First-principles data

gaseous C2F, name: fluoroethynyl radical
functional: G0W0@ωB97X-D3(BJ)//ωB97X-D3(BJ)
remark: not checked against measurements
ionisation energy of occupied level 1, counted from the highest, degenerate levels grouped: 11.5 eV
ionisation energy of occupied level 2, counted from the highest, degenerate levels grouped: 11.9 eV
ionisation energy of occupied level 3, counted from the highest, degenerate levels grouped: 12.3 eV
ionisation energy of occupied level 4, counted from the highest, degenerate levels grouped: 12.7 eV
ionisation energy of occupied level 5, counted from the highest, degenerate levels grouped: 19.1 eV
ionisation energy of occupied level 6, counted from the highest, degenerate levels grouped: 19.5 eV

gaseous BCl(OMe), name: chloro(methoxo)boron
functional: G0W0@ωB97X-D3(BJ)//ωB97X-D3(BJ)
remark: not checked against measurements
ionisation energy of occupied level 1, counted from the highest, degenerate levels grouped: 8.6 eV
ionisation energy of occupied level 2, counted from the highest, degenerate levels grouped: 11.9 eV
ionisation energy of occupied level 3, counted from the highest, degenerate levels grouped: 12.1 eV
ionisation energy of occupied level 4, counted from the highest, degenerate levels grouped: 12.4 eV
ionisation energy of occupied level 5, counted from the highest, degenerate levels grouped: 13.3 eV
ionisation energy of occupied level 6, counted from the highest, degenerate levels grouped: 13.3 eV